{"compound": "hexagonal zirconium copper antimonide (Zr5CuSb3)", "space_group": "P63/mcm, hexagonal", "system": "r2SCAN structure", "method": "LAK + Boltzmann transport with a constant mean free path", "remark": "the same calculation in r2SCAN missed its lab check; so anisotropic that a polycrystal's value can lie far from the mean", "295 K ordinary Hall coeff. (low field, B along a, − for electrons, + for holes) [×10⁻¹⁰ m³/C]": 4.62, "295 K low-field ordinary Hall coefficient (B along c, electrons negative, holes positive) [×10⁻¹⁰ m³/C]": -21.3, "low-field ordinary Hall constant at 295 K, averaged over field directions (positive if hole-like) [×10⁻¹⁰ m³/C]": -4.00}
{"compound": "a-Al2O3/a-InGa3Zn2O8 stack", "system": "Ga atom (bonded to 4 O at 1.86 to 1.93 Å; 2.0 Å from the defect's centre; 0.9 Å into the amorphous Al2O3 from the interface) at an O vacancy with added 2 H (charge +2; 0.9 Å into the amorphous InGa3Zn2O8 from the interface) in a stack", "method": "HSE06 ΔSCF", "remark": "atoms' shifts narrowly missed their lab check; one small model of the interface; includes a wider rearrangement of the stack; includes this model's interface dipole", "Ga 2p chemical shift from the average binding energy in the bulk-like region of the amorphous InGa3Zn2O8 in the absence of the defect [eV]": 0.67}
{"compound": "amorphous Ni50Zr50 with one Zr atom replaced by Rh", "system": "mean over sites", "method": "r2SCAN meta-GGA", "remark": "a learned potential made the glass", "net atomic charge of Rh from Bader analysis [e]": -1.09, "Bader region volume of the Rh atom [Å^3]": 20.4, "magnetic moment of the rhodium atom, m(Rh) [Bohr magnetons]": 0.0, "shortest interatomic distance from Rh [Å]": 2.56}
{"compound": "an adlayer of TiCp on Si-terminated C49-TiSi2(021) (axes a < c < b)", "system": "1.9 nm² cell", "method": "r²SCAN+rVV10//rev-vdW-DF2", "remark": "not checked against measurements; a forced packing, past saturation; the program warned about an electronic state", "ΔE_f per adsorbate at 4.7 nm^-2 vs. Ti(s), CH4(g), H2(g), mean [eV]": 4.70}
{"compound": "SiCl2_ads → SiCl_ads + Cl_ads on silicon-terminated NbSi2(10-12)", "method": "r²SCAN+rVV10//rev-vdW-DF2", "remark": "not checked against measurements", "reaction energy at infinite separation of the adsorbed species [eV]": -0.96}
{"compound": "Ni(NO)* → Ni* + NO* step on aluminum/nickel-terminated NiAl(110)", "method": "harmonic transition-state theory on RPBE//rev-vdW-DF2", "remark": "an earlier saddle may be higher", "log₁₀ of the forward rate constant k_f (s⁻¹) at 200 °C": -0.5, "log₁₀ of the forward rate constant k_f (s⁻¹) at 300 °C": 1.5, "log₁₀ of the forward rate constant k_f (s⁻¹) at 400 °C": 3.0, "common logarithm of the rate constant of the back reaction in s⁻¹ per site, at 300 °C and unit coverages": 11.0}
{"compound": "H-capped InP(001)-2×2", "system": "reaction As2(g) → As2* (adsorption of a growth species), one H on each dimer, 1.39 nm² cell", "method": "HSE06-D3(BJ)//r²SCAN+rVV10", "remark": "not checked against measurements", "energy change on adsorption ΔE [eV]": -1.23}
{"compound": "(110) surface of molybdenum with a 2×1 superstructure of oxygen in threefold hollows at half-monolayer coverage", "system": "surface Mo atom (bonded to 2 O and 10 Mo, and to F of the adsorbate; 1.1 Å below the adsorbate-free surface's top heavy atom; one of 3 alike) beside reacted SF6 (split into F3S (on O) and 3 × F (on Mo)), coverage 0.89 per nm²", "method": "RPBE ΔSCF on r²SCAN+rVV10 geometries", "remark": "its lab check passed, but had no case like this; other products may be lower", "binding energy E_b of the molybdenum 3d5/2 level with respect to the Fermi energy after calibration to one experimental line [eV]": 228.42, "Mo 3d5/2 relative binding energy (substrate line set to zero) [eV]": 0.52}
{"compound": "silanol-terminated SiO2 (α-cristobalite, (101) face) with 4.9 single ≡Si–OH sites per nm²", "system": "surface Si atom (bonded to 3 O, and to F of the adsorbate; 1.8 Å below the adsorbate-free surface's top heavy atom) beside reacted GeF4 (split into F3GeHO (with OH from the slab, with no bond to the surface) and F (on Si)), coverage 0.61 per nm²", "method": "r²SCAN on r²SCAN+rVV10 geometries", "remark": "other products may be lower", "ground-state q_Bader(Si) [e]": 3.24, "final-state Bader charge of Si, including the core-hole charge [e]": 3.54}
{"compound": "gas-phase reaction InCl(OiPr)2 → InCl(OiPr) + OiPr", "method": "a collision-limit estimate on ωB97M(2)//PBE0-D3(BJ)", "remark": "not checked against measurements", "log₁₀ of the upper-bound high-pressure-limit rate coefficient in s⁻¹ at 200 °C": -13.4, "log₁₀ of the upper-bound high-pressure-limit rate coefficient in s⁻¹ at 300 °C": -7.5, "log₁₀ of the upper-bound high-pressure-limit rate coefficient in s⁻¹ at 400 °C": -3.4}
{"compound": "beta-Ga2O3", "space_group": "C2/m, monoclinic", "system": "tellurium atom occupying an oxygen lattice site (Te_O), on the O site with 4 Ga neighbours at a mean 2.01 Å, net spin 0 μB at charge +6 and 1 μB at charge +5, in a metastable form at charge +5", "method": "DD-r²SCAN", "remark": "it has rearranged away from the named sites; the same atoms are lower as another defect; one charge is never the lowest (negative U); an unsure charge correction; one vibration describes it poorly; from an extrapolated curve; such barriers missed their lab check, and real ones can be far lower", "non-radiative electron-capture barrier by Marcus theory, starting from charge state +6 [eV]": 0.13}
{"compound": "the gas-phase dissociation C2F5⁺ → C2F4⁺ + F", "system": "parent molecule: pentafluoroethyl radical", "method": "ωB97M-V//ωB97X-D3(BJ)", "remark": "not checked against measurements", "0 K dissociation energy [eV]": 3.74}
{"compound": "CH2CH adsorbed on Ir(111) with a precoverage of 3.9 CH3C nm⁻²", "system": "1.03 nm² cell", "method": "RPBE//rev-vdW-DF2", "remark": "the same calculation in rev-vdW-DF2 missed its lab check on clean surfaces; an adsorbed state may be short-lived", "ΔE_ads relative to the clean surface (positive = weaker adsorption) [eV]": 0.39}
{"compound": "the product complex of the gas-phase ligand exchange RuF5 + AlCl3 → RuClF4 + AlCl2F", "system": "quartet", "method": "PW6B95-D3(BJ)//ωB97X-D3(BJ)", "remark": "not checked against measurements; spin-contaminated", "enthalpy minus the summed enthalpies of the isolated reactants, all at 298 K [kJ/mol]": -270.0}
{"compound": "(0001) surface of fluorinated α-Al2O3, 10.2 F atoms/nm²", "system": "reaction Al(hfac)* + 2 F* → Al vacancy + AlF2(hfac)(g) at a top Al atom (originally bonded to 3 F and 3 O), in a rebuilt form of the surface, 1.37 nm² cell", "method": "ωB97M-V//r²SCAN+rVV10", "remark": "not checked against measurements; the starting site has a lower form; the surface has many rebuilt forms, and lower ones may exist", "E_des(etch product) [eV]": 4.86}
{"compound": "gaseous FeF2(CO)4", "system": "name: tetracarbonyldifluoroiron", "method": "ωB97X-D3(BJ)", "remark": "a ground state's spin is unsure", "zero-point energy [eV]": 1.042}
{"compound": "gas-phase negative ion formation via e⁻ + AlI2 → AlI + I⁻", "method": "r²SCAN-D4//ωB97X-D3(BJ)", "remark": "not checked against measurements", "0 K thermochemical threshold energy [eV]": -1.01}
{"compound": "2×1-reconstructed Si(100) slab with both atoms of every dimer singly H-terminated", "system": "Mg atom (in C5H5Mg; bonded to 5 C, and to Si of the surface) of the adsorbed product of the step Si-H* + MgCp2 → Si-Mg(C5H5)* + CpH, coverage 0.85 per nm²", "method": "r²SCAN+rVV10", "remark": "the product may have lower forms", "Mg-C bond length (min) [Å]": 2.30, "maximum Mg–C bond length [Å]": 2.31, "r(Mg_ads–Si_surf) [Å]": 2.55, "height above the topmost non-hydrogen atom of the adsorbate-free surface [Å]": 2.4}
{"compound": "bare W(110)", "system": "C atom (bonded to H, O and C, and to 2 W of the surface) of intact adsorbed MeCHO, coverage 0.88 per nm²", "method": "RPBE ΔSCF on r²SCAN+rVV10 geometries", "remark": "its lab check passed, but had no case like this", "binding energy E_b of the carbon 1s level with respect to the Fermi energy after calibration to one experimental line [eV]": 285.72}
{"compound": "baddeleyite-type HfO2", "system": "fluorine at an interstitial site (F_i), net spin 1 μB at charge 0 and 0 μB at charge -1, in a metastable form at charge 0", "method": "DD-r²SCAN", "acceptor ionization energy (0/-1) [eV]": 1.71, "trap depth E_c − E_t (0/-1) [eV]": 4.87}
{"compound": "non-polar orthorhombic (Pbcn) HfO2 with Sr on 6.25% of the cation sites and compensating vacancies on 3.12% of the O sites, with the dopants filling adjacent cation planes in turn, normal to the polar phase's b axis", "system": "stress-free, Hf30Sr2O62 cell", "method": "DFT (PBEsol)", "remark": "not checked against measurements", "shortest pseudocubic lattice parameter [Å]": 4.961, "intermediate pseudocubic lattice constant [Å]": 5.217, "longest pseudocubic lattice constant [Å]": 5.665}
{"compound": "WOI2(ads) → WI2(ads) + O(ads) on Si-terminated tetragonal WSi2(112)", "method": "optB88-vdW//rev-vdW-DF2", "remark": "this method puts whole depositions too far uphill; the surface itself rearranges", "reaction energy at infinite separation of the adsorbed species [eV]": -0.41}
{"compound": "Co(0001)-supported Sn4 cluster", "system": "lowest form found, unreacted with the surface", "method": "RPBE", "remark": "the same calculation in r2SCAN+rVV10 missed its lab check", "average adatom–adatom binding energy per atom of the cluster, isolated-adatom reference (positive = attractive) [eV]": 0.18, "energy required to detach a single atom from the cluster onto the bare surface as an isolated adatom [eV]": 0.21, "E_bind per atom, free-atom reference (positive = stable) [eV]": 3.56, "fragmentation energy, N → 2 + 2 atoms, both fragments adsorbed [eV]": 0.27}
{"compound": "the aqueous cleavage of the Si-F bond of Si(OSiH3)3-F (a cluster model of fluorinated SiO2) by water", "system": "3 further explicit waters, in pure water, associative path", "method": "LC-ωPBE-D3(BJ)/SMD//B3LYP-D4", "remark": "this method missed its lab check", "Gibbs energy of the fourth transition state relative to the separated reactants (Si-F breaks and 2 H transfers, 25 °C) [kJ/mol]": 64.5, "Gibbs energy ΔG of the post-reactive complex relative to the reactants at infinite separation (25 °C) [kJ/mol]": 30.5}